Simulation summary

Formula	Space group	System	Method	Computed smallest valence-to-conduction band gap at the same k-point [eV]
Mg4O8SiSn	P3m1, #156	+1% uniaxial strain along [1-100]	DFT-HSE06	4.779
KTlCdSnTe4	I222	-	DFT-HSE06	1.874